[CeF4(OH)(H2O)2]− in water, pentagonal bipyramidal, S = 0
functional: ωB97M-V/SMD//B3LYP-D4 with no outer waters
orbital energy of the HOMO: -10.763 eV
energy of the lowest unoccupied molecular orbital (which may be diffuse): -0.488 eV
continuum solvation energy: -325.1 kJ mol⁻¹
magnitude of the dipole moment with the center of mass as origin: 4.48 D